{"formula": "orthorhombic RbFeCr2O8", "sg": "Pnma", "xc": "r²SCAN+U", "elastic stiffness C11 [GPa]": 47.1, "elastic stiffness C12 [GPa]": 17.9, "elastic stiffness C13 [GPa]": 11.8, "elastic stiffness C22 [GPa]": 125, "elastic stiffness C23 [GPa]": 29.4, "elastic stiffness C33 [GPa]": 53.8}
{"formula": "monoclinic Bi2ScRhO6", "sg": "P21/c", "xc": "r2SCAN", "elastic stiffness C11 [GPa]": 253, "elastic stiffness C12 [GPa]": 156, "elastic stiffness C13 [GPa]": 115, "elastic stiffness C22 [GPa]": 264, "elastic stiffness C23 [GPa]": 124, "elastic stiffness C33 [GPa]": 294}
{"formula": "triclinic SrFe4O8", "sg": "P-1", "xc": "r²SCAN+U", "elastic stiffness C45 [GPa]": -2.6, "elastic stiffness C46 [GPa]": -0.6, "elastic stiffness C56 [GPa]": -3.2}
{"formula": "monoclinic La8FeNi2", "sg": "C2/m", "xc": "r2SCAN", "elastic stiffness C46 [GPa]": 0.5}
{"formula": "orthorhombic ZnInSnS4", "sg": "Imma", "xc": "r2SCAN", "elastic stiffness C11 [GPa]": 113, "elastic stiffness C12 [GPa]": 38.2, "elastic stiffness C13 [GPa]": 57.3, "elastic stiffness C22 [GPa]": 121, "elastic stiffness C23 [GPa]": 63.1, "elastic stiffness C33 [GPa]": 95.0}
{"formula": "triclinic Mg4SnN4", "sg": "P-1", "xc": "r2SCAN", "elastic stiffness C11 [GPa]": 226, "elastic stiffness C12 [GPa]": 51.8, "elastic stiffness C13 [GPa]": 72.5, "elastic stiffness C22 [GPa]": 239, "elastic stiffness C23 [GPa]": 57.7, "elastic stiffness C33 [GPa]": 243}
{"formula": "HfFeSi", "sg": "Pnma", "xc": "r2SCAN", "elastic stiffness C44 [GPa]": 124, "elastic stiffness C55 [GPa]": 106, "elastic stiffness C66 [GPa]": 157}
{"formula": "monoclinic Ba12Pt5As", "sg": "C2/m", "xc": "r²SCAN+rVV10", "elastic stiffness C44 [GPa]": 3.3, "elastic stiffness C55 [GPa]": 3.0, "elastic stiffness C66 [GPa]": 10.3, "elastic stiffness C15 [GPa]": 1.9, "elastic stiffness C25 [GPa]": -1.8, "elastic stiffness C35 [GPa]": -0.1}
{"formula": "orthorhombic Sc6NiPt5", "sg": "Cmmm", "xc": "r2SCAN", "elastic stiffness C11 [GPa]": 213, "elastic stiffness C12 [GPa]": 98.9, "elastic stiffness C13 [GPa]": 122, "elastic stiffness C22 [GPa]": 198, "elastic stiffness C23 [GPa]": 120, "elastic stiffness C33 [GPa]": 189}
{"formula": "monoclinic AgHgAsS3", "sg": "Cc", "xc": "r2SCAN", "elastic stiffness C11 [GPa]": 69.3, "elastic stiffness C12 [GPa]": 28.3, "elastic stiffness C13 [GPa]": 22.9, "elastic stiffness C22 [GPa]": 70.8, "elastic stiffness C23 [GPa]": 26.6, "elastic stiffness C33 [GPa]": 46.1}
{"formula": "orthorhombic IrSbSe", "sg": "Pca21", "xc": "r2SCAN", "elastic stiffness C44 [GPa]": 78.3, "elastic stiffness C55 [GPa]": 75.2, "elastic stiffness C66 [GPa]": 78.5}
{"formula": "monoclinic CaMg2Al2N4", "sg": "Cm", "xc": "r2SCAN", "elastic stiffness C11 [GPa]": 229, "elastic stiffness C12 [GPa]": 74.5, "elastic stiffness C13 [GPa]": 104, "elastic stiffness C22 [GPa]": 290, "elastic stiffness C23 [GPa]": 72.1, "elastic stiffness C33 [GPa]": 235}